{"formula": "Ni (nickel)", "sg": "#223", "xc": "HSE06", "remark": "doubtful: the result may have an error that comes from the set-up or the analysis", "wavenumber of the lowest-lying optical phonon at the Brillouin zone centre (negative if imaginary) [cm-1]": -442.2}
{"formula": "MgHfO3 (magnesium hafnate)", "sg": "#161", "xc": "PBEsol", "wavenumber of the lowest-lying optical phonon at the Brillouin zone centre (negative if imaginary) [cm-1]": 155.4, "orientationally averaged electronic relative permittivity εr,∞": 4.169, "zero-frequency electronic refractive index (directional average)": 2.042, "extraordinary minus ordinary refractive index": -0.029}
{"formula": "CuMn2InS4", "sg": "#121", "xc": "PBEsol", "wavenumber of the lowest-lying optical phonon at the Brillouin zone centre (negative if imaginary) [cm-1]": 74.07}
{"formula": "Cu3VSe3Te", "sg": "#160", "xc": "r2SCAN", "wavenumber of the lowest-lying optical phonon at the Brillouin zone centre (negative if imaginary) [cm-1]": 71.15}
{"formula": "Sn2Ge2SSe2Te", "sg": "#25", "xc": "r2SCAN", "wavenumber of the lowest-lying optical phonon at the Brillouin zone centre (negative if imaginary) [cm-1]": -142.6}
{"formula": "MgNi3S4", "sg": "#215", "xc": "PBEsol", "wavenumber of the lowest-lying optical phonon at the Brillouin zone centre (negative if imaginary) [cm-1]": 100.5}
{"formula": "YNbS4", "sg": "#13", "case": "fixed LaNbS4 cell", "xc": "r2SCAN", "wavenumber of the lowest-lying optical phonon at the Brillouin zone centre (negative if imaginary) [cm-1]": 69.11}
{"formula": "chalcopyrite ZnSnP2", "sg": "I-42d", "xc": "PET-OMat-S (machine-learned potential)", "wavenumber of the lowest-lying optical phonon at the Brillouin zone centre (negative if imaginary) [cm-1]": 81.40}
{"formula": "CrCo2Al", "sg": "Fm-3m", "case": "+2% biaxial strain in the (001) plane, other dimensions held", "xc": "PBEsol", "wavenumber of the lowest-lying optical phonon at the Brillouin zone centre (negative if imaginary) [cm-1]": 217.5}
{"formula": "ZnBiP", "sg": "#24", "xc": "MACE-MPA-0 (machine-learned potential)", "wavenumber of the lowest-lying optical phonon at the Brillouin zone centre (negative if imaginary) [cm-1]": 32.66}
{"formula": "V6RuPd", "sg": "Pm-3", "xc": "PBEsol", "wavenumber of the lowest-lying optical phonon at the Brillouin zone centre (negative if imaginary) [cm-1]": 148.7, "λ": 0.290, "electron mean free path λ (300 K) [nm]": 4.896}
{"formula": "cubic rubidium magnesium chloride", "case": "biaxially strained by -0.5% in the (110) plane", "xc": "PET-OMAD-S+D3(BJ) (machine-learned potential)", "wavenumber of the lowest-lying optical phonon at the Brillouin zone centre (negative if imaginary) [cm-1]": 73.36}
{"formula": "CsCl2", "sg": "#12", "xc": "PET-OMAD-S (machine-learned potential)", "wavenumber of the lowest-lying optical phonon at the Brillouin zone centre (negative if imaginary) [cm-1]": 22.85}
{"formula": "Nb4B2SnSb", "sg": "#187", "xc": "SevenNet-l3i5 (machine-learned potential)", "wavenumber of the lowest-lying optical phonon at the Brillouin zone centre (negative if imaginary) [cm-1]": 54.76}
{"formula": "Cr3Si-type Ti3Pt", "case": "biaxially strained by +1% in the (111) plane", "xc": "PET-OMAD-S (machine-learned potential)", "wavenumber of the lowest-lying optical phonon at the Brillouin zone centre (negative if imaginary) [cm-1]": 119.4}
{"formula": "orthorhombic nickel germanide", "case": "biaxially strained by +1.6% in the (010) plane", "xc": "MACE-MPA-0 (machine-learned potential)", "wavenumber of the lowest-lying optical phonon at the Brillouin zone centre (negative if imaginary) [cm-1]": 98.75}